{"formula": "excess sulfur atom in a-MoN", "case": "in one cell, at the most stable site, with nearby atoms Mo 2.32, Mo 2.41, Mo 2.53, Mo 2.58, N 2.63, N 2.64 Å away, without zero-point energy", "xc": "RPBE on rescaled r2SCAN geometries", "remark": "not checked against measurements; a cell of the glass isn't fully settled; a most stable site has a host atom moved to another place, and a lower one may have been missed; a learned potential made the glass", "energy of solution per solute atom at the most favorable site with respect to gas-phase triplet S2 [eV]": -1.05}
{"formula": "excess chlorine atom in a-Ir45Ta55", "case": "mean over cells, without zero-point energy", "xc": "PBEsol on rescaled r2SCAN geometries", "remark": "not checked against measurements; the glass itself settled at a site, which makes this unsure; a most stable site has a host atom moved to another place, and a lower one may have been missed; a site's energy may be too low, if the glass itself settled; a learned potential made the glass", "solution energy per atom at the most stable site relative to Cl2 gas [eV]": 0.56}